Calculated properties

crystal, space group, system, theory, remark, result
a-InGaO (In:Ga = 1:5), -, "H atom (of a hydroxyl; nearest O at 1.005 and 1.54 Å; its O has Ga at 1.91 Å (which has 4 O), Ga at 2.03 Å (5 O)) at interstitial H (charge -1; as a hydroxyl; nearest metals Ga at 2.5 Å, Ga at 2.5 Å, Ga at 2.6 Å, Ga at 2.6 Å and Ga at 2.9 Å)", HSE06 on r²SCAN geometries, "such values missed their lab check, which had only other elements; a learned potential made the glass; metals trap two of the electrons, and in HSE06 such forms are almost never as stable as charge +1; includes a lasting rearrangement of the glass", nuclear quadrupole coupling constant C_Q of ²H 0.176 MHz; η (EFG) 0.13
a-GaZnO (Ga:Zn = 2:1), -, "O atom (bonded to 2 Ga and 1 Zn; 3.67 Å from the defect) at interstitial H (charge -1; as a hydroxyl; nearest metals Ga at 2.4 Å, Ga at 2.5 Å, Ga at 2.6 Å, Ga at 2.8 Å and Zn at 3.0 Å)", r²SCAN, "not checked against measurements; a learned potential made the glass; metals trap two of the electrons; includes a lasting rearrangement of the glass; without the cell's charged background, about 0.2 eV higher per unit of positive charge; with the core hole its sign may differ", O 1s BE shift (initial state only) vs. mean O BE of the defect-free film 0.16 eV; initial-state chemical shift of the O 1s XPS binding energy from the same atom's defect-free value -0.05 eV
Pb on Te's site in free-standing monolayer 2H-MoTe2, -, -, dielectric-dependent range-separated hybrid r²SCAN, the defect holds the carrier little better than the perfect sheet does; such values missed their lab check, (-/2-) double acceptor level above the valence band 1.92 eV; (-/2-) double acceptor level below the conduction band -0.02 eV; ε(-1/-2) vs. vacuum -3.48 eV
formerly bare ZrN(100) after exchanging 9.5 N per nm² for O at 2 O per N, -, "removal of one surface atom as NO(g), surface unit cell of 0.84 nm²", rev-vdW-DF2//r²SCAN+rVV10, "not checked against measurements; a rebuilt layer, which a real surface needn't reach; an upper bound; the slab may be too thin", "lowest removal energy found among the sites, with any ligands supplied by the surface 11.28 eV"
hydroxylated β-Ga2O3(010) surface with 5.8 terminal and 5.8 bridging OH groups per nm², -, "C atom (in C2H6GaO; bonded to 3 H and C) of the adsorbed product of the step O-GaEt2* + H2O → O-GaEt(OH)* + C2H6 (earlier: GaEt3 binds at O-H and loses Et as C2H6), coverage 0.73 × 10¹⁴ cm⁻²", r²SCAN+rVV10, the product may have lower forms, bond distance R(C–H) 1.09 Å; d(C–C) 1.53 Å; vertical offset Δz from the highest non-H atom of the pre-adsorption surface 1.6 Å
ZnO (P63mc) with P on 1.39% of the Zn sites (5.9×10²⁰ cm⁻³), -, "periodic array of neutral dopants, at the undoped r2SCAN lattice, site symmetry 3m, no spin-orbit coupling", LAK on r²SCAN geometries, the same calculation in HSE06 missed its lab check, computed doping-induced band gap change between the host-like band edges -0.105 eV
the aqueous cleavage of the Si-O bond of Si(OH)3-OB(OH)3⁻ (a cluster model of borosilicate glass) by H2F3⁻, -, "3 further explicit waters, etchant at 1 mol/L, associative path", LC-ωPBE-D3(BJ)/SMD//B3LYP-D4, this method missed its lab check; continuum solvation is poor at so high a charge, "ΔG of the reactant complex vs. separated reactants (25 °C) 1.9 kJ mol⁻¹; ΔG_TS1 relative to the sum of the isolated reactants (Si–F bond making, T = 25 °C) 51.4 kJ mol⁻¹; Gibbs energy change from the separated reactants to the first intermediate (adduct) at 25 °C 44.0 kJ mol⁻¹; Gibbs free energy of the second transition state (H transfer) relative to the separated reactants at 25 °C 40.4 kJ mol⁻¹; second-intermediate free energy referenced to the free reactants (adduct, 25 °C) 25.7 kJ mol⁻¹; Gibbs free energy of TS3 (Si-O bond cleavage) relative to the separated reactants at 25 °C 31.2 kJ mol⁻¹"
Mo, Im-3m, "cleavage through a sheet of Ru on Mo sites in the (100) plane, 2.52 Ru per nm² or 1 per 4 primitive cells of the plane, neutral cell, cut between atomic planes 1.58 Å apart", r²SCAN, r2SCAN probably overstates the clean faces' magnetism, cohesive stress at a rigid separation of 0.25 Å 28.0 GPa; cohesive stress at a rigid separation of 0.45 Å 37.4 GPa; cohesive stress at a rigid separation of 0.65 Å 40.4 GPa; cohesive stress at a rigid separation of 0.9 Å 38.3 GPa; cohesive stress at a rigid separation of 1.4 Å 27.5 GPa; cohesive stress at a rigid separation of 2.2 Å 12.2 GPa